Task: estimate the PET-OMat-S (machine-learned potential) result for Co2Sn3Pb (space group Fmm2) (remark: doubtful: the cell and its end members may not have kept one structure).
Answer: energy of mixing from CoSn2 and CoPb2 in the I4/mcm structure 23.71 meV/atom

Task: estimate the DFT-r2SCAN result for the Co-Sn-Pb compound Co2SnPb3 (space group No. 42) (remark: doubtful: the cell and its end members may not have kept one structure).
Answer: energy of mixing from CoSn2 and CoPb2 in the I4/mcm structure 18.92 meV/atom

Q: What does PET-OMat-S (machine-learned potential) give for CoSnPb (space group Ima2) (remark: doubtful: the cell and its end members may not have kept one structure)?
A: The energy of mixing from CoSn2 and CoPb2 in the I4/mcm structure is 32.38 meV/atom.